Computed values

YLiSe2 (space group P4/mmm, no. 123)
functional: vdW-DF-cx
V/N: 23 A^3/atom

L1₁-ordered CuPt, +4.5% biaxial strain parallel to (11-20)
functional: LDA (VWN)
density of states within about 0.2 eV of the Fermi energy: 0.465 states/eV per atom
mean Fermi velocity ⟨vF⟩: 7.153 10⁵ m/s

Rb3K3TeS2Se3 (space group R3), +1.5% uniaxial strain along [1-100], other dimensions held
functional: PBEsol
strain energy: 0.758 meV/atom
σ (uniaxial, tension positive): 0.451 GPa

ScCs2O6Cl (space group Fm-3m, no. 225)
functional: sX-LDA
calculated minimum direct band gap: 2.380 eV